Calculated properties

At the transition-state theory on r²SCAN+rVV10 level, the reaction [C4H9S]* + HfCp2Me2 → Me* + [C4H9S]Hf(C5H5)2Me (HfCp2Me2 = bis(cyclopentadienyl)dimethylhafnium) at a full inhibitor layer of butanethiol (bound by BuSH + OH* → C4H9S* + H2O; 3.3 per nm²), less one molecule per cell, on amorphous HfO₂ with 6.7 OH/nm² (1.19 nm² periodic slab, gas held at 10 Pa) (remark: not checked against measurements; an unconfirmed saddle; one patch of a glass that a learned potential made; with estimated vibrations) shows a log10 of the site-normalized net reaction rate in s⁻¹ at 150 °C, with competing channels neglected of -13.3, a log10 of the site-normalized net reaction rate in s⁻¹ at 250 °C, with competing channels neglected of -9.9 and a log10 of the site-normalized net reaction rate in s⁻¹ at 350 °C, with competing channels neglected of -7.6.
At the transition-state theory on rev-vdW-DF2//r²SCAN+rVV10 level, the reaction O-H* + TaCl5 → O-TaCl4* + HCl on methylated amorphous SiO2 (a model of SiOCH), with 2.8 Si-CH3 and 1.4 OH per nm² (1.45 nm² cell, gas at 10 Pa) (remark: this method missed its lab check on sticking probabilities; one patch of a glass that a learned potential made; the slab may have a lower form) shows a log10 of the site-normalized net reaction rate in s⁻¹ at 150 °C, with competing channels neglected of 2.5, a log10 of the site-normalized net reaction rate in s⁻¹ at 250 °C, with competing channels neglected of 1.8, a log10 of the site-normalized net reaction rate in s⁻¹ at 350 °C, with competing channels neglected of 1.4 and a log10 of the site-normalized net reaction rate in s⁻¹ at 450 °C, with competing channels neglected of 1.1.
At the transition-state theory on optB88-vdW//r²SCAN+rVV10 level, the reaction C6H5S* + H* → PhSH at a full inhibitor layer of benzenethiol (bound by PhSH + NH2* → C6H5S* + NH3; 3.4 per nm²) on amorphous Si₃N₄ with 4.3×10¹⁴ cm⁻² NH₂ and 4.3×10¹⁴ cm⁻² NH (cell footprint 1.16 nm²) (remark: r2SCAN+rVV10 missed its lab check on layers' densities and losses; from a constrained structure, not a true saddle; its edge-sharing tetrahedra may be unusually reactive; one patch of a glass that a learned potential made; the loss may only thin the layer; the slab has a lower form; with estimated vibrations) shows a log10 of the site-normalized net reaction rate in s⁻¹ at 150 °C, with competing channels neglected of -24.6, a log10 of the site-normalized net reaction rate in s⁻¹ at 250 °C, with competing channels neglected of -16.3, a log10 of the site-normalized net reaction rate in s⁻¹ at 350 °C, with competing channels neglected of -10.7 and a log10 of the site-normalized net reaction rate in s⁻¹ at 450 °C, with competing channels neglected of -6.7.
According to transition-state theory on rev-vdW-DF2//r²SCAN+rVV10, the reaction Ru(EtCp)2 → C14H17Ru* + H* (by C-H scission; Ru(EtCp)2 = bis(ethylcyclopentadienyl)ruthenium) at a full inhibitor layer of diethyl sulfide (bound by Et2S → C4H9S* + ½ H2; 2.7 per nm²) on Cu (111), bare (1.48 nm² periodic slab, gas held at 10 Pa) (remark: not checked against measurements; an unconfirmed saddle; assumes that the H is carried off; the inhibitors move aside, over an unknown barrier; with estimated vibrations) has a log10 of the site-normalized net reaction rate in s⁻¹ at 150 °C, with competing channels neglected of -13.6, a log10 of the site-normalized net reaction rate in s⁻¹ at 250 °C, with competing channels neglected of -11.1 and a log10 of the site-normalized net reaction rate in s⁻¹ at 350 °C, with competing channels neglected of -9.4.
At the transition-state theory on rev-vdW-DF2//r²SCAN+rVV10 level, the reaction MoCl5 → MoCl4* + Cl* at a full inhibitor layer of ethanethiol (bound by EtSH → C2H5S* + ½ H2; 5.9 per nm²) on Mo (110), bare (1.54 nm² periodic slab, gas held at 10 Pa) (remark: not checked against measurements; each molecule is taken to wait as the bound ion; from a constrained structure, not a true saddle; the adsorbed precursor is ionized, so this holds only at about one per cell; the inhibitors move aside, over an unknown barrier; the product can fall back, so it assumes a further step that takes 1 s; the top may be a constrained point on the way into the layer; with estimated vibrations) shows a log10 of the site-normalized net reaction rate in s⁻¹ at 250 °C, with competing channels neglected of -7.6, a log10 of the site-normalized net reaction rate in s⁻¹ at 400 °C, with competing channels neglected of -6.2 and a log10 of the site-normalized net reaction rate in s⁻¹ at 550 °C, with competing channels neglected of -6.2.
According to transition-state theory on r²SCAN+rVV10, the reaction Hf(MeCp)2Me(OMe) → C14H19HfO* + H* (by C-H scission; Hf(MeCp)2Me(OMe) = methoxo(methyl)bis(methylcyclopentadienyl)hafnium) at a full inhibitor layer of acetylacetone (enol) (bound by Hacac → C5H7O2* + ½ H2; 2.5 per nm²), less one molecule per cell, on bare Ru(0001) (1.57 nm² cell, gas at 10 Pa) (remark: not checked against measurements; assumes that the H is carried off; with estimated vibrations) has a log10 of the site-normalized net reaction rate in s⁻¹ at 150 °C, with competing channels neglected of 0.2, a log10 of the site-normalized net reaction rate in s⁻¹ at 250 °C, with competing channels neglected of -0.6 and a log10 of the site-normalized net reaction rate in s⁻¹ at 350 °C, with competing channels neglected of -1.2.
According to transition-state theory on rev-vdW-DF2//r²SCAN+rVV10, the reaction butanal → C4H8O(H)* (in which the surface's Si-H bond parts, with what it took from the surface in brackets) on Si(100)-(2×1) with two H per dimer, one on each dimer atom (1.18 nm² periodic slab, gas held at 10 Pa) (remark: this method missed its lab check on sticking probabilities; with estimated vibrations) has a log10 of the site-normalized net reaction rate in s⁻¹ at 150 °C, with competing channels neglected of -11.2, a log10 of the site-normalized net reaction rate in s⁻¹ at 250 °C, with competing channels neglected of -9.2, a log10 of the site-normalized net reaction rate in s⁻¹ at 350 °C, with competing channels neglected of -7.9 and a log10 of the site-normalized net reaction rate in s⁻¹ at 450 °C, with competing channels neglected of -6.9.
According to transition-state theory on optB88-vdW//r²SCAN+rVV10, the reaction OH* + EtOH → OEt* + H2O (EtOH = ethanol) on TiN(111) capped by 1 ML O in the next-layer N positions, with one in three O bearing H (0.93 nm² periodic slab, gas held at 10 Pa) (remark: r2SCAN+rVV10 missed its lab check on sticking probabilities) has a log10 of the site-normalized net reaction rate in s⁻¹ at 150 °C, with competing channels neglected of -18.5, a log10 of the site-normalized net reaction rate in s⁻¹ at 250 °C, with competing channels neglected of -15.0, a log10 of the site-normalized net reaction rate in s⁻¹ at 350 °C, with competing channels neglected of -12.6 and a log10 of the site-normalized net reaction rate in s⁻¹ at 450 °C, with competing channels neglected of -10.9.
At the transition-state theory on rev-vdW-DF2//r²SCAN+rVV10 level, the reaction Hf(MeCp)2Me(OMe) → C14H19HfO* + H* (by C-H scission; Hf(MeCp)2Me(OMe) = methoxo(methyl)bis(methylcyclopentadienyl)hafnium) at a full inhibitor layer of butylphosphonic acid (bound by BuPO3H2 → PC4H10O3* + ½ H2; 5.4 per nm²) on W (110), bare (1.48 nm² periodic slab, gas held at 10 Pa) (remark: not checked against measurements; from a constrained structure, not a true saddle; the final products' energy is unknown; the inhibitors move aside, over an unknown barrier; with estimated vibrations) shows a log10 of the site-normalized net reaction rate in s⁻¹ at 150 °C, with competing channels neglected of -96.2, a log10 of the site-normalized net reaction rate in s⁻¹ at 250 °C, with competing channels neglected of -78.6 and a log10 of the site-normalized net reaction rate in s⁻¹ at 350 °C, with competing channels neglected of -66.7.
At the transition-state theory on optB88-vdW//r²SCAN+rVV10 level, the reaction [C6H6N]* + GaMe3 → Me* + [C6H6N]GaMe2 (GaMe3 = trimethylgallium) at a full inhibitor layer of aniline (bound by aniline + OH* → C6H6N* + H2O; 4.5 per nm²), less one molecule per cell, on amorphous Al₂O₃ with 7.2 OH/nm² (1.11 nm² periodic slab, gas held at 10 Pa) (remark: not checked against measurements; an unconfirmed saddle; one patch of a glass that a learned potential made; the slab has a lower form; with estimated vibrations) shows a log10 of the site-normalized net reaction rate in s⁻¹ at 150 °C, with competing channels neglected of -7.1, a log10 of the site-normalized net reaction rate in s⁻¹ at 250 °C, with competing channels neglected of -6.4 and a log10 of the site-normalized net reaction rate in s⁻¹ at 350 °C, with competing channels neglected of -5.9.
At the transition-state theory on r²SCAN+rVV10 level, the reaction [C4H12NSi]H* + HfCl4 → [C4H12NSi]HfCl3* + HCl at a full inhibitor layer of bis(dimethylamino)dimethylsilane (bound by SiMe2(NMe2)2 + 2 H* → SiC4H13N* + C2H7N; 2.0 per nm²) on a-WO₃ surface (4.1 OH nm⁻²) representing the native oxide of tungsten (1.46 nm² periodic slab, gas held at 10 Pa) (remark: not checked against measurements; a product has no bond to the surface, and might desorb; from a constrained structure, not a true saddle; one patch of a glass that a learned potential made; other bonds change too; the products lie above the transition state; the reference layer relaxed to a lower form; with estimated vibrations) shows a log10 of the site-normalized net reaction rate in s⁻¹ at 150 °C, with competing channels neglected of -4.6, a log10 of the site-normalized net reaction rate in s⁻¹ at 250 °C, with competing channels neglected of -1.6 and a log10 of the site-normalized net reaction rate in s⁻¹ at 350 °C, with competing channels neglected of -1.0.